First-principles data

At the RPBE ΔSCF on r²SCAN+rVV10 geometries level, a surface Rh atom (bonded to H and 9 Rh; level with the adsorbate-free surface's top heavy atom; one of 4 alike) beside reacted SiH2Cl2 (split into Cl2Si (on Rh) and 2 × H (on Rh)) on clean (111) surface of rhodium (surface concentration Γ = 1.01 nm⁻²) (remark: its lab check passed, but had no case like this; other products may be lower) shows a Rh 3d5/2 BE (vs. EF, one-point calibration to experiment) of 306.80 eV and a XPS chemical shift of Rh 3d5/2 from the substrate component of -0.42 eV.